Task: estimate the PBEsol result for Mo on Zn's site in wurtzite ZnO [P63mc] (charge +4).
Answer: nearest-neighbor Mo–O distance 1.77 Å and d(Mo–O) for the 2nd–4th nearest O atoms 1.79 Å